Calculated properties

LiCa₂LaTi₄O₁₂ (space group I4/mmm, #139), at 16 GPa | LAK | me* 0.59 mₑ
GaY₂BN₄ (space group P3m1, #156) | GGA-PBEsol | me* 0.16 mₑ
WMo3S6Se2 (space group Cm), at 6 GPa | TASK (remark: doubtful) | me* 0.51 mₑ
ordered Cs₀.₅Rb₀.₅GeCl₃ (space group Pm, #6) | DFT-LDA | me* 1.14 mₑ
demicheleite-(Cl) (bismuth sulfochloride) (space group Pnma, #62), -4.5% uniaxial strain along [010] | PBE+D3(BJ) | me* 0.67 mₑ
ScGe₂SbTe₅ (space group P3m1, #156), +1% biaxial strain in the (10-10) plane | DFT-LDA (remark: doubtful: the k-points may have missed a band edge, or a crossing of bands) | me* 0.16 mₑ
Ge₂Bi₂Te₅ (space group Cm, #8) | GGA-PBEsol (remark: doubtful: the k-points may have missed a band edge, or a crossing of bands) | me* 0.16 mₑ
TaNbO5 (space group P1) | r2SCAN+D3(BJ)-ATM (remark: doubtful) | me* 2.28 mₑ
yttrium scandium aluminum nitride (YSc₂AlN₄) (space group Pm, #6), on the lattice of YGa2AlN4 | LAK | me* 0.95 mₑ
GeSiC2 (space group P3m1) | GLLB-SC | me* 0.33 mₑ
ZrGeSiO₆ (space group P2, #3), at 10 GPa | GGA-PBEsol | me* 0.62 mₑ
SnCO4 (space group I-4) | GGA-PBE | me* 0.60 mₑ
Al₃PAs₂ (space group P3m1, #156) | DFT-LDA | me* 0.34 mₑ
ordered W₀.₇₅Mo₀.₂₅SSe (space group Pm, #6), +1.5% uniaxial strain along [010] | r2SCAN+rVV10 | me* 0.66 mₑ
gallium scandium oxide (Ga₃ScO₆) (space group R32, #155) | r²SCAN | me* 0.31 mₑ
ordered W₀.₅Mo₀.₅S₁.₇₅Se₀.₂₅ (space group Cm, #8) | rev-vdW-DF2 (remark: doubtful) | me* 0.55 mₑ
rutile tin dioxide | GGA-PBE | me* 0.16 mₑ; vs expt.: electron mass = 0.3 m_e (density-of-states)
ordered In₀.₂₅Ga₀.₇₅Se₀.₇₅S₀.₂₅ (space group P3m1, #156) | DFT-LDA | me* 0.10 mₑ
Sn4S7Se (space group Cm), -2% uniaxial strain along [001] | DFT-LDA | me* 0.31 mₑ
Rb2CuSbCl6 (space group P-3m1) | GGA-PBE | me* 0.62 mₑ
ordered Ge₀.₅Si₂.₅N₄ (space group I4̄, #82), +4.5% biaxial strain in the (100) plane, other dimensions held | GGA-PBEsol | me* 0.44 mₑ
K₂S₂O₄ClF (space group Pm, #6), -3% uniaxial strain along [100] | DFT-LDA (remark: doubtful: it relaxed to a cell whose proportions differ from the given one's by over 8%) | me* 0.28 mₑ
hafnium germanate (space group P4̄2₁m, #113), -1.2% biaxial strain in the (001) plane | PW91 | me* 0.46 mₑ
H₂SeO₃ (space group P1, #1) | rev-vdW-DF2 | me* 1.18 mₑ
indium gallium oxide (InGaO₃) (space group Cm, #8), -3% biaxial strain in the (100) plane | GGA-PBE | me* 0.17 mₑ
SnPbZr2O6 (space group Pmm2), +1.5% uniaxial strain along [010], other dimensions held | GGA-PBE | me* 0.38 mₑ
ordered AlTe₀.₂₅Se₀.₂₅S₀.₅ (space group P3m1, #156), +2% uniaxial strain along [11-20] | DFT-LDA (remark: doubtful: the gap is so narrow that the bands may be inverted) | me* 0.59 mₑ
NaLi3H8N4 (space group C2), at 4.5 GPa | r²SCAN | me* 0.53 mₑ
tantalum vanadium molybdenum oxide (TaVMoO₈) (space group Cm, #8), +2% uniaxial strain along [001], other dimensions held | r2SCAN+rVV10 | me* 1.31 mₑ
InGaSe2 (space group P3m1), +0.75% biaxial strain in the (0001) plane | GLLB-SC | me* 0.12 mₑ
ZrWO5 (space group Pm), +1% biaxial strain in the (001) plane | GGA-PBEsol (remark: doubtful) | me* 0.64 mₑ
SnGeHf2O6, sheet | r²SCAN | me* 1.23 mₑ